Computed values

According to r2SCAN, Hf$_3$TiFe$_4$ (P4/mmm) has an interband part of Im ε(ω) at a photon energy of 3 eV of 26 and an interband part of Im ε(ω) at a photon energy of 5 eV of 12.